hexagonal Ru2Zr (space group P6_3/mmc), neutral Ru vacancy defect (VRu) (site 2 of 2), 36-atom cell, Ru-rich growth conditions by revPBE (remark: doubtful: it includes the strain energy of another functional's geometry) => formation enthalpy 2.27 eV
InAlN2 (space group R3m), (11-20) surface, 6.6 Å film by PET-OMAD-S (machine-learned potential) => surface energy γ 1.53 J/m²
orthorhombic PbSO3 (space group Pnma) by GGA-PBEsol => lattice constant a 7.884 angstrom, b 5.470 angstrom, lattice parameter c 6.769 angstrom, calculated density 6.537 g/cm³, avg. NN distance rNN 1.741 angstrom, shortest nearest-neighbor distance 1.533 angstrom [measured: density = 6.468 g/cm³]
monoclinic Nb2Ta4CN5 (space group Pm) by revPBE => DOS near EF (about ±0.4 eV) 0.141 states/eV per atom